DFT results

When N trapped at a vacancy of C in Ti2AlC (space group P63/mmc) is calculated with RPBE on rescaled r2SCAN geometries (remark: not checked against measurements), the common logarithm of the vacancy content per matrix atom that puts half of the N in N–vacancy complexes at 100 °C is -50.7, the common logarithm of the vacancy content per matrix atom that puts half of the N in N–vacancy complexes at 400 °C is -28.3 and the common logarithm of the vacancy content per matrix atom that puts half of the N in N–vacancy complexes at 800 °C is -18.0.